How well do first-principles methods describe rock-salt PbS (Fm-3m)?

Direct gap. Measurements give 0.41 eV (smallest direct gap, rocksalt, 300 K). Calculations give 0.77 eV with GLLB-SC, 0.18 eV with PBEsol, 0.22 eV with PBE, 0.50 eV with HSE06@PBE, 0.49 eV with GW (G0W0 from PBE), 0.61 eV with HSE06 and 0.43 eV with r2SCAN.

Band gap. Experiment gives 0.4 eV (298 K) and 0.41 eV (cubic, 298 K). Calculations give 0.61 eV with HSE06, 0.18 eV with PBEsol, 0.77 eV with GLLB-SC, 0.43 eV with r2SCAN, 0.22 eV with PBE, 0.49 eV with GW (G0W0 from PBE) and 0.50 eV with HSE06@PBE.

Density. Experiment gives 7.61 g/cm³ (298 K). Calculations give 7.958 g/cm³ with LDA.